First-principles data

- GaAlSb2 in R3m: HSE06 (remark: doubtful: it includes the strain energy of another functional's geometry) formation enthalpy -0.3 eV atom⁻¹
- cubic ZnCo4Sc in #216: rev-vdW-DF2 near-Fermi-level density of states (DOS, window half-width ≈ 0.2 eV) 1.319 states/eV per atom, spin polarisation near the Fermi level -62.87 %, largest local magnetic moment (spin contribution) 1.129 μ_B
- trigonal Al3Cu4Ir in #156: GGA-PBEsol intrinsic resistivity at 300 K 16 μΩ·cm
- Li4Sr3SnPbN6 in Cm: r2SCAN+rVV10 (remark: doubtful) hole eff. mass (directional harmonic avg.) 0.683 mₑ
- cubic Ir7Mn in #225: SevenNet-0 (machine-learned potential) (remark: not the ground state) lowest zone-center optical phonon frequency (negative if imaginary) 40.21 cm⁻¹
- rhombohedral AlHf2C in #160: HSE06 near-Fermi-level density of states (DOS, window half-width ≈ 0.2 eV) 0.203 states/eV per atom, mean Fermi velocity ⟨vF⟩ 7.039 10⁵ m/s
- orthorhombic ZrTa2AsP2 in #38: GGA-PBEsol longitudinal sound velocity vl (polycrystalline) 5.655 km/s, transverse elastic wave velocity in the polycrystal 3.198 km/s, θD^el 412.6 K
- GaTaO4 in Cmmm, +2% uniaxial strain along [100]: GGA-PBEsol average volume per atom 11 Å³ per atom
- monoclinic Al4Au4Sc2YLa in #12, lattice fixed to that of LaYSc2Au4Ga4: r²SCAN average nearest-neighbor distance 2.740 angstrom, average Al-site bond length (3 nearest neighbors) 2.573 angstrom
- tetragonal Zn2Ni3CoSc6 in #107: TM near-Fermi-level density of states (DOS, window half-width ≈ 0.4 eV) 0.686 states/eV per atom
- monoclinic MoVNbO8 in #8: PBEsol+U hole eff. mass (directional harmonic avg.) 2.211 mₑ
- orthorhombic GaInAuTi in #47: LDA near-Fermi-level density of states (DOS, window half-width ≈ 0.4 eV) 0.524 states/eV per atom